Calculated properties

| Compound | Symmetry | System | Functional | Elastic constant C44 [GPa] | Poisson's ratio (Hill average) | Longitudinal speed of sound in a polycrystal [km/s] | Transverse speed of sound in a polycrystal [km/s] | Elastic Debye temperature [K] |
|---|---|---|---|---|---|---|---|---|
| rhombohedral FeCoPt$_{5}$ | R3m | - | PET-OMat-S (machine-learned potential) | 55.00 | 0.324 | 4.076 | 2.079 | 283.6 |
| rhombohedral Hg$_{4}$MgSe$_{2}$Te$_{3}$ | R3m | - | MACE-MPA-0 (machine-learned potential) | 11.86 | 0.327 | 2.872 | 1.455 | 150.1 |
| Cs2Rb2HgSb2 | R-3m | on the lattice of Cs2K2HgSb2 | PET-MAD-S 1.6 (machine-learned potential) | 3.32 | 0.324 | 2.121 | 1.083 | 97.72 |
| trigonal Zn$_{2}$PbS$_{3}$ | P$\bar{3}$m1 | - | MACE-MPA-0 (machine-learned potential) | 32.13 | 0.351 | 4.089 | 1.960 | 243.1 |